Calculated properties

We ran rev-vdW-DF2 on I_Se (next to 1 Nb and 2 Zr) in a sheet of zirconium niobium selenide (Zr2NbSe6) (substituted fraction x = 1/18) (remark: doubtful: it includes the strain energy of another functional's geometry) and found that its ΔE_sub is 0.13 eV.

We ran SevenNet-0 (machine-learned potential) on vanadium incorporated on the W sublattice (site 3 of 3) in intermetallic W5Mo (space group P4/mmm) (substituted fraction x = 1/20) and found that its ΔE_sub is -0.54 eV.

We ran DFT-HSE06 on P substituting for N (site 3 of 5) in Y2Sc3In3N8 (space group C2/m) (1 in 16) and found that its ΔE_sub is 2.43 eV.

We ran DFT-PBEsol on Hf_Ti (site 2 of 4) in intermetallic Ti4Cu3Al (space group P4mm) (substituted fraction x = 1/16) and found that its ΔE_sub is 0.09 eV.

We ran DFT-PBEsol on Na substituting for Hf in HfTiAsP (space group P-6m2) (1 in 8) and found that its ΔE_sub is 2.91 eV.

We ran DFT-PBEsol on Au_Ge in scheelite-type hafnium germanate (substituted fraction x = 1/4) and found that its ΔE_sub is 7.10 eV.

When Cd substituting for In in Mg5PdIn (space group P4/mmm) (1 in 4) is calculated with optB86b-vdW (remark: doubtful: it includes the strain energy of another functional's geometry), the ΔE_sub is 0.19 eV.

We ran DFT-r2SCAN on Sb substituting for Sn (next to 12 Nb) in Ta2Nb10Sn3As (space group Pmmm) (1 in 6) and found that its ΔE_sub is -0.55 eV.

We ran SevenNet-l3i5 (machine-learned potential) on P_Se (site 3 of 4) in titanium molybdenum selenide (TiMo3Se8) (space group Pmm2) (substituted fraction x = 1/16) (remark: doubtful: it includes the strain energy of another functional's geometry) and found that its ΔE_sub is 0.51 eV.

We ran DFT-HSE06 on Si_C (next to 3 Hf and 3 Zr) in Hf3ZrC2N2 (space group R3m) (substituted fraction x = 1/8) and found that its ΔE_sub is 4.15 eV.

We ran MACE-MPA-0 (machine-learned potential) on Ni_Rh in intermetallic ScRhGa5 (space group P4/mmm) (substituted fraction x = 1/4) and found that its ΔE_sub is 0.82 eV.

We ran DFT-r2SCAN on Ru_Ta in potassium hafnium tantalum oxide (K3HfTa2O9) (space group P-3m1) (substituted fraction x = 1/6) and found that its ΔE_sub is 6.49 eV.

We ran DFT-PBEsol on B substituting for P in LaCo2SiP (space group I4mm) (1 in 5) and found that its ΔE_sub is 1.99 eV.

When Ta substituting for Hf (next to 3 Se and 3 Te) in Hf3TiSe4Te4 (space group P3m1) (1 in 9) is calculated with rev-vdW-DF2 (remark: doubtful: it includes the strain energy of another functional's geometry), the ΔE_sub is 1.97 eV.

We ran DFT-r2SCAN on As_Te in scandium thallium telluride (ScTlTe2) (space group R-3m) (substituted fraction x = 1/14) and found that its ΔE_sub is 1.06 eV.

When O_N (site 4 of 4) in indium gallium aluminum nitride (In2Ga3AlN6) (space group R3) (substituted fraction x = 1/12) is calculated with TM (remark: doubtful: it includes the strain energy of another functional's geometry), the ΔE_sub is -1.41 eV.